gaseous CoCp(thf)⁺, quartet, cation of: (cyclopentadienyl)(tetrahydrofuran)cobalt by ωB97X-D3(BJ) → stockholder (Hirshfeld) charge on Co 0.45 e, Hirshfeld charge of the cyclopentadienyl ligand 0.15 e, net Hirshfeld charge of the tetrahydrofuran ligand 0.39 e, Hirshfeld spin population on the Co atom 2.57, sum of Hirshfeld atomic spin populations over the Cp ligand 0.36, Hirshfeld spin population on the tetrahydrofuran ligand 0.07